Simulation summary

| compound | symmetry | case | method | result |
|---|---|---|---|---|
| Ag6OsCl12 | R-3 | - | r2SCAN+rVV10 | net magnetization 0.1 μ_B/atom |
| CuZn2F5 | Cmcm | - | r2SCAN0, of the electrons alone, at long wavelengths | Δn 0.012; refr. index 1.528 |
| Li2VF6 | P4_2/mnm | - | Boltzmann equation in the hybrid HSE06 | average phonon linewidth-to-frequency ratio at 300 K from the Boltzmann transport equation with HSE06 12.09 % |
| Sr3CaSi8 | R32 | gap: HSE06 | Meep, on r2SCAN | mask-induced best-focus difference between two pitches 13.9 nm; contrast of the reticle's dense line/space pattern 92.3 % |
| Sc4As3Se | Cmmm | - | DFT-r2SCAN | ρ 4.91 g/cc; decomposition energy (negative if stable) 1 meV per atom; crystal binding energy relative to isolated atoms 5.10 eV/atom; N(EF) 0.24 per eV per atom |
| Sc9Ni5Ge8 | Immm | - | DFT-r2SCAN | net magnetization 0.0 μ_B/atom |
| Mn3Al2B2 | P2/m | wavelength: 532, thickness: 10 | r2SCAN, from the optical spectrum | free-carrier plasma frequency ωp 2.43 eV |
| CaIrIn4(015) surface | Pmma | - | DFT-r2SCAN | surface energy per unit area 0.9 J m-2 |